Simulation summary

At the DFT-r2SCAN level, potassium stannate (K$_{2}$SnO$_{3}$) [Pnma, No. 62] shows a shear elastic modulus of 25 GPa and a Young's modulus of 64 GPa.
At the DFT-r2SCAN level, Ti$_{5}$Ge$_{3}$ [P6$_{3}$/mcm, No. 193] shows a shear elastic modulus of 89 GPa and a Young's modulus of 219 GPa.
At the DFT-r2SCAN level, Cu$_{6}$TiO$_{8}$ [I422, No. 97] shows a shear elastic modulus of 37 GPa and a Young's modulus of 102 GPa.
At the DFT-r2SCAN level, La$_{3}$Ni$_{3}$Si$_{7}$ [Amm2, No. 38] shows a shear elastic modulus of 73 GPa and a Young's modulus of 180 GPa.
At the DFT-PBEsol level, niobium germanium carbide MAX phase [P6$_{3}$/mmc, No. 194] shows a shear elastic modulus of 102 GPa and a Young's modulus of 263 GPa.
At the DFT-r2SCAN level, LaGaSe2 [Cmcm] shows a shear elastic modulus of 27 GPa and a Young's modulus of 71 GPa.
At the r²SCAN+rVV10 level, Cs$_{2}$Sn$_{2}$O$_{3}$ [Pnma, No. 62] shows a shear elastic modulus of 11 GPa and a Young's modulus of 27 GPa.
At the r²SCAN+rVV10 level, LiCuInGaTe$_{4}$ [I$\bar{4}$, No. 82] shows a shear elastic modulus of 18 GPa and a Young's modulus of 47 GPa.